{"compound": "PbBiO₂F", "space_group": "P2₁/m", "system": "V_F (q = 0) center, 30-atom cell", "method": "DFT (r2SCAN)", "average nearest-neighbor outward relaxation at the defect site [Å]": 0.012, "displacement d_max of the most displaced host atom [Å]": 0.051}
{"compound": "Mg₃HgTe₂Se₂", "space_group": "Cmm2", "method": "PBE0", "E_mix (ref. Mg₃HgTe₄ and Mg₃HgSe₄, both P4̄3m) [meV per atom]": 15.71}
{"compound": "barium scandium gold sulfide BaScAuS₃", "space_group": "P2₁/m", "system": "(010)-oriented surface, 9.8 Å film", "method": "DFT-PBEsol", "E_vac − E_VBM [eV]": 5.03}
{"compound": "MgCoAs", "space_group": "Pnma", "system": "(010) surface, 7.9 Å film", "method": "PBEsol+DMFT", "maximum long-time d-shell magnetic moment in the paramagnetic phase [Bohr magnetons]": 0.354, "largest equal-time local magnetic moment of any d shell [Bohr magnetons]": 1.402}